Calculated properties

formula, space group, case, method, result
hexagonal Pb4Rh3Co3Ba2, P6/mmm, 2/2 superlattice, DFT-r2SCAN, D(E) averaged from about 0.4 eV below to about 0.4 eV above E_F 0.565 states/eV per atom; spin polarization near E_F -28.42 %; highest spin magnetic moment among all atomic sites 1.467 μB
cubic AuPd, Fd-3m, 2/2 superlattice, DFT-HSE06, computed bandgap energy 0.00 eV